First-principles data

* MgCaZnO3 (P3m1), neutral Zn vacancy, 24-atom cell, from the pure elements: DFT-PBEsol defect formation energy 5.57 eV
* SnGeO4 (Cmmm), neutral O vacancy (next to 1 Ge and 2 Sn), 24-atom cell, from the pure elements: DFT-PBEsol (remark: doubtful: it includes the strain energy of another functional's geometry) defect formation energy 3.90 eV
* CdZn2S2Se (P3m1), neutral Se vacancy, 24-atom cell, from the pure elements: DFT-PBEsol defect formation energy 3.52 eV
* Al₄AsPSb₂ (No. 1), neutral P vacancy (VP), pure-element reservoirs, 32-atom supercell: DFT-PBEsol defect formation energy 3.42 eV
* Mo₂SSe₃ (No. 156), neutral S self-interstitial (Sᵢ), pure-element reservoirs, 24-atom supercell: MACE-MPA-0+D3(BJ) (machine-learned potential) defect formation energy 1.55 eV
* In4PAs3 (R3m), neutral As vacancy (site 1 of 3), 32-atom cell, from the pure elements: DFT-PBEsol defect formation energy 2.33 eV
* In2Al2N3P (Cm), neutral P vacancy, 32-atom cell, from the pure elements: PET-MAD-S 1.6 (machine-learned potential) defect formation energy 2.40 eV
* Mg₂O₃Zn (No. 71), neutral O vacancy (VO) (site 2 of 2), pure-element reservoirs, 30-atom supercell: SevenNet-l3i5 (machine-learned potential) defect formation energy 5.64 eV